At the HSE level, Al5N2PSbAs in Cm, No. 8 (remark: doubtful: the cells may differ in a second way, such as a distortion that only some of them made, so their differences needn't come from the stated change) shows a density of states N(E) averaged over approximately EF ± 0.2 eV of 0.151 states/eV per atom.